AuCu₄Ge in Imma by r²SCAN → EFG tensor eigenvalue Vzz for Ge -9.68 ×10²¹ V/m², η of the EFG at Ge 0.63, unsigned quadrupole coupling constant (QCC) of Ge 45.9 MHz, highest pure quadrupole resonance frequency of germanium 7.40 MHz
TaNb6Al in Pm-3 by r²SCAN → EFG tensor eigenvalue Vzz for Ta 0.00 ×10²¹ V/m², EFG tensor eigenvalue Vzz for Nb 13.6 ×10²¹ V/m², η of the EFG at Nb 0.50, unsigned quadrupole coupling constant (QCC) of Nb 105 MHz, highest pure quadrupole resonance frequency of niobium 17.2 MHz, EFG tensor eigenvalue Vzz for Al 0.00 ×10²¹ V/m²